First-principles data

Calculations on C14H18BrClN2 in P-1 with r2SCAN+rVV10 yield a bulk modulus of 12 GPa.
With r2SCAN+U+rVV10, we obtain for orthorhombic Co2MnO6 in Cmce a cobalt 3d occupation number per atom of 6.9, a centroid of the occupied Co 3d PDOS (E_VBM = 0) of -3.64 eV, a manganese 3d occupation number per atom of 4.8, a centroid of the occupied Mn 3d PDOS (E_VBM = 0) of -3.86 eV, an oxygen 2p occupation number per atom of 4.8 and a centroid of the occupied O 2p PDOS (E_VBM = 0) of -3.04 eV.
Calculations on cubic NiAsSe in P213 with r²SCAN yield a bulk modulus of 109 GPa.
Calculations on orthorhombic KPdHfF7 in Pnna with r²SCAN yield a C11 of 137 GPa, a C12 of 5.7 GPa, a C13 of 45.2 GPa, a C22 of 98.2 GPa, a C23 of 6.9 GPa and a C33 of 68.9 GPa.
Calculations on TiCoPt in Cmcm with r²SCAN yield a G-modulus of 76.3 GPa, a modulus of elasticity of 202 GPa, a ν of 0.32, a D_calc of 12.2 g/cm3, a bulk modulus under hydrostatic loading of 190 GPa and a universal anisotropy index A^U of 0.64.
With r²SCAN, we obtain for hexagonal HfZrGeC in P-6m2 an interband contribution to ε_2 at 3 eV of 13 and an interband contribution to ε_2 at 5 eV of 8.8.
Calculations on the 119Sn Mössbauer spectrum of YSn in Pnma with r²SCAN yield a Sn isomer shift δ (vs. CaSnO3 or SnO2) of 1.87 mm/s, an electric quadrupole splitting at the tin nucleus of 1.15 mm/s, a V_zz(Sn) of -13.9 ×10²¹ V/m² and a quadrupole asymmetry parameter for tin of 0.15.
Calculations on scheelite-type europium(II) molybdate with r²SCAN yield a Mo NQCC (absolute value) of 2.55 MHz, a position of the highest-frequency peak in the molybdenum NQR spectrum of 0.766 MHz, a V_zz(O) of 2.81 ×10²¹ V/m², a quadrupole asymmetry parameter for oxygen of 0.21, an O NQCC (absolute value) of 1.74 MHz and a position of the highest-frequency peak in the oxygen NQR spectrum of 0.518 MHz.
With r²SCAN, we obtain for orthorhombic Ti6MoFe5 in Cmmm a bulk resistivity times mean free path along the axis where the product is largest of 15.5 ×10⁻¹⁶ Ω m² and a degree of transport spin polarisation of -25 %.
With r2SCAN+rVV10, we obtain for rhombohedral Sn2SeS3 in R-3m an energy separation ΔE to the next valence band of 0.00 eV.
With r²SCAN, we obtain for tetragonal Ag8Zn4Bi in I4/mmm an interband contribution to ε_2 at 0.5 eV of 104, an interband contribution to ε_2 at 0.75 eV of 64, an interband contribution to ε_2 at 1 eV of 40, an interband contribution to ε_2 at 1.25 eV of 26, an interband contribution to ε_2 at 1.5 eV of 23 and an interband contribution to ε_2 at 2 eV of 28.
Calculations on orthorhombic Nb2NiB3 in Fmmm with r²SCAN yield a bulk resistivity times mean free path along the axis where the product is largest of 28.4 ×10⁻¹⁶ Ω m².
Calculations on tetragonal Ti5CrSb2 in I4/mcm with r²SCAN yield a density of states at the Fermi energy of 0.73 per eV per atom.
With r2SCAN+U, we obtain for Rb2NaVOF5 in I4mm a mean Bader atomic volume of rubidium of 23.2 Å^3, a mean Bader atomic volume of sodium of 8.0 Å^3, a mean Bader atomic volume of vanadium of 6.9 Å^3, a mean Bader atomic volume of oxygen of 15.4 Å^3 and a mean Bader atomic volume of fluorine of 14.5 Å^3.
With r²SCAN, we obtain for tetragonal Y2RuSn in P4/mmm an average Y Bader charge of 1.50 e, an average Ru Bader charge of -1.88 e and an average Sn Bader charge of -1.11 e.
Calculations on monoclinic InVTe3 in P21/m with r2SCAN+rVV10 yield a V NQCC (absolute value) of 4.53 MHz and a position of the highest-frequency peak in the vanadium NQR spectrum of 0.966 MHz.